First-principles data

## BaBi2Al2O7 (R32)
TASK results
calculated band gap: 5.00 eV

## K6H4IBr (C2/m)
r²SCAN results
remark: doubtful
direction-averaged hole mass m_h (harmonic mean): 5.332 m₀

## ZrRuZnIn (F-43m)
GGA-PBEsol results
elastic tensor component C44: 60.60 GPa
ħω_p (directional average): 4.003 eV
direction-averaged ρλ: 11.35 10⁻¹⁶ Ω m²
Poisson's ratio (Voigt–Reuss–Hill average): 0.402

## TaRhNiCu (I-4m2)
optB88-vdW results
mean atomic volume: 13.6 A^3/atom

## MgTi2C (R3m)
r²SCAN results
remark: without LO-TO splitting
maximum zone-center phonon frequency (no LO-TO splitting): 636 cm-1

## CuNi3In4 (Im-3m)
MACE-MPA-0 (machine-learned potential) results
B_0: 107 GPa

## Ti3Se (R-3c)
DFT-LDA results
ΔE_f: -0.29 eV/atom

## Sc4Ga3N7 (R3m)
GGA-PBEsol results
remark: doubtful
ε_s: 74.2

## BeZnGe2As4 (I-4), uniaxial [110] strain of -1%
SevenNet-l3i5+D3(BJ) (machine-learned potential) results
mean atomic volume: 21.0 A^3/atom

## Lu3Ru2In (P4/mmm)
GGA-PBEsol results
D(E) averaged from about 0.4 eV below to about 0.4 eV above E_F: 0.504 states/eV per atom
highest Γ-point phonon frequency of the simulation cell: 167.6 cm-1

## TiRh3 (P63/mmc)
MS0 results
D(E) averaged from about 0.2 eV below to about 0.2 eV above E_F: 0.743 states/eV per atom

## W3Ti (Ama2)
r²SCAN results
theoretical density: 15.45 g/cm³
average nearest-neighbor distance: 2.592 Å
a: 5.083 Å
cell length b: 7.130 Å
unit-cell edge length c: 7.110 Å
average of the 14 shortest interatomic distances from the Ti site: 2.935 Å

## Co4Ni4AsP3 (I4mm)
GGA-PBEsol results
mean atomic volume: 11.1 A^3/atom

## Cs2PtS2 (Immm)
OFR2 results
mean atomic volume: 28.2 A^3/atom

## Ir10CoNi (I4/mmm)
PBEsol+SOC results
D(E) averaged from about 0.4 eV below to about 0.4 eV above E_F: 1.115 states/eV per atom
largest atomic spin magnetic moment: 1.386 μB
largest orbital moment magnitude on any atom: 0.091 μB

## Ti2MoAl5 (I4/mmm)
r²SCAN results
theoretical density: 4.400 g/cm³
average nearest-neighbor distance: 2.751 Å
a: 3.890 Å
unit-cell edge length c: 16.29 Å
average of the 12 shortest interatomic distances from the Mo site: 2.792 Å